Calculations on RbHS (Cmcm) with PBEsol yield a formation energy of -0.80 eV per atom. Experimentally, RbHS (R-3m) has a formation enthalpy of -62.4 kcal/mol (298 K).

Calculations on ordered In0.2Al0.8P0.6As0.4 (Imm2) with HSE06 yield a formation energy of -0.61 eV per atom.